Computed values

Compound; Space group; System; Method; Remark; E_form [eV]
BaIrRhP2; I-4m2; neutral Ir vacancy, 25-atom cell, from the pure elements; r2SCAN-L; doubtful: it includes the strain energy of another functional's geometry; 1.44
Mn3PtN; P-4m2; neutral Pt-on-Mn antisite (site 2 of 2), 40-atom cell, from the pure elements; r²SCAN; -; 0.94
Pt4InP; P4/mmm; neutral P-on-In antisite, 24-atom cell, from the pure elements; r²SCAN; -; 1.43
ordered Mg0.25Zn0.75O; P21/m; neutral O vacancy (next to 2 Mg and 4 Zn), pure-element reservoirs, 32-atom supercell; GGA-PBEsol; -; 4.78
Cr5B2Ge; I4/mcm; neutral B vacancy, pure-element reservoirs, 32-atom supercell; SCAN; doubtful: it includes the strain energy of another functional's geometry; 2.19
MgSc4C2S; P-6m2; neutral S antisite on the C site, pure-element reservoirs, 32-atom supercell; r2SCAN+rVV10; -; -2.40
Cs2AsTe3; P21/c; neutral Cs vacancy (7-fold site), pure-element reservoirs, 24-atom supercell; r²SCAN; -; 3.11
silver metaborate; C2/m; neutral O vacancy (site 1 of 2), pure-element reservoirs, 32-atom supercell; HSE; doubtful: it includes the strain energy of another functional's geometry; 5.10
Pt5AgZn4; P4/mmm; neutral Ag antisite on the Pt site (site 2 of 3), pure-element reservoirs, 40-atom supercell; r²SCAN; -; 0.93
Re3P4; P-1; neutral P vacancy (next to 1 P and 4 Re), 35-site supercell, μ_Re at the Re-rich limit; GGA-PBEsol; -; 2.82
VPd4Cu3; Pmma; neutral vanadium antisite on the Pd site (site 1 of 2), pure-element reservoirs, 32-atom supercell; SevenNet-0 (machine-learned potential); -; 0.26
Zr2TaC2; C2/c; neutral Zr vacancy (site 2 of 2), pure-element reservoirs, 30-atom supercell; r²SCAN; -; 5.38
MgMoF5; C2/c; neutral Mg antisite on the Mo site, pure-element reservoirs, 28-atom supercell; r²SCAN; not the ground state; -4.16
Ag2Cu3NiSn2; Pmm2; neutral Ni antisite on the Cu site (next to 4 Ag, 4 Cu and 4 Sn), pure-element reservoirs, 32-atom supercell; r²SCAN; -; -0.11
Ti3VPdSi3; Pm; neutral Pd vacancy, pure-element reservoirs, 32-atom supercell; HSE; doubtful: it includes the strain energy of another functional's geometry; 1.74
CdInGaO4; Cm; neutral Cd vacancy, pure-element reservoirs, 28-atom supercell; vdW-DF-cx; doubtful: it includes the strain energy of another functional's geometry; 4.91
Sr3Ta2O7; I4/mmm; neutral Ta vacancy, pure-element reservoirs, 24-atom supercell; MACE-MPA-0 (machine-learned potential); -; 3.12
Pt2CuAl; P4/mmm; neutral Al antisite on the Pt site, pure-element reservoirs, 32-atom supercell; optB88-vdW; doubtful: it includes the strain energy of another functional's geometry; 0.73
ordered In0.125Ga0.25Al0.625N; C222; neutral H at an interstitial site, pure-element reservoirs, 32-atom supercell; r²SCAN; -; 2.94
ScSbSe2Te; P1; neutral Sc vacancy (next to 3 Se and 3 Te), pure-element reservoirs, 30-atom supercell; r2SCAN+D3(BJ); -; 4.87
YRhBC; P4/nmm; neutral Rh interstitial, 32-atom cell, from the pure elements; r²SCAN; -; 3.11
PtIn6; P4/mmm; neutral In vacancy (site 1 of 3), 28-site supercell, μ_Pt at the Pt-rich limit; GGA-PBEsol; -; -0.02
GeSi5; R3; neutral Ge vacancy (site 2 of 2), 48-atom cell, Si-rich; GGA-PBEsol; -; 3.29
LaRuCoB2; I-4m2; neutral La vacancy, pure-element reservoirs, 25-atom supercell; MACE-MPA-0 (machine-learned potential); -; 3.51
Sr2RuRhGe2; P-4m2; neutral Ru vacancy, pure-element reservoirs, 24-atom supercell; r2SCAN+D3(BJ)-ATM; -; 1.16
RhIn2S4; Imma; neutral In vacancy (4-fold site), pure-element reservoirs, 28-atom supercell; GGA-PBEsol; -; 0.91
CaMg4Rh; Pmma; neutral Mg antisite on the Rh site, pure-element reservoirs, 24-atom supercell; r2SCAN+SOC; doubtful: it includes the strain energy of another functional's geometry; 2.14
Be2Hf; P6/mmm; neutral N at an interstitial site, 36-site supercell, μ_Hf at the Hf-rich limit; GGA-PBEsol; -; -2.44
ordered Hf0.6Zr0.4N; Cm; neutral Zr vacancy (site 2 of 2), pure-element reservoirs, 30-atom supercell; PET-MAD-S 1.6 (machine-learned potential); -; 2.91
Al6AsSb5; Cm; neutral Al vacancy (site 1 of 6), 48-atom cell, from the pure elements; r²SCAN; doubtful; 2.98
Hf4ZrSTe9; -; neutral Hf vacancy (site 2 of 4) in a sheet, 30-atom cell, from the pure elements; GGA-PBEsol; doubtful: the cell, or its vacuum, may be too small for this result; 4.19
Pb2CdSnTe4; P4mm; neutral Cd vacancy, pure-element reservoirs, 32-atom supercell; AM05; doubtful: it includes the strain energy of another functional's geometry; 1.13